Task: estimate the PET-OMat-S (machine-learned potential) result for SrMgVO4 (I4mm) (remark: doubtful: it relaxed to a cell whose proportions differ from the given one's by over 8%).
Answer: lowest optical phonon frequency at Γ (imaginary shown as negative) -174.8 cm⁻¹

Measurements on unstrained SiO2 (amorphous, fused quartz) find a refractive index of 1.46 (visible). Measurements on unstrained SiO2 (α-quartz, P3121) find an electronic permittivity of 2.4.
Q: What does GGA-PBEsol give for SiO2 (Fddd, orthorhombic) (-0.5% isotropic strain within the (001) plane)?
A: The lowest optical phonon frequency at Γ (imaginary shown as negative) is -38.20 cm⁻¹, the average ε∞ is 2.373 and the mean long-wavelength refractive index is 1.541.